DFT results

Compound & Space group & Case & Functional & Surface energy [J/m2] \\
\hline
RbMnO$_{2}$(110) surface & P$\bar{1}$, no. 2 & outermost layer Rb, subsurface Rb and Rb & r2SCAN+U & 0.40 \\